First-principles data

a-InGaZnO4, Zn atom (bonded to 4 O; 3.73 Å from the defect) at an O vacancy (charge 0; the missing O was bonded to 2 Ga and 1 Zn; nearest metals In at 2.1 Å, Zn at 2.1 Å, Ga at 2.2 Å, Ga at 2.9 Å and In at 3.2 Å); r2SCAN (remark: not checked against measurements; a learned potential made the glass; with the core hole its sign may differ); initial-state Zn 1s binding-energy shift (relative to its element's mean in the defect-free film) 0.25 eV; initial-state Zn 1s binding-energy shift (relative to the same atom without the defect) 0.23 eV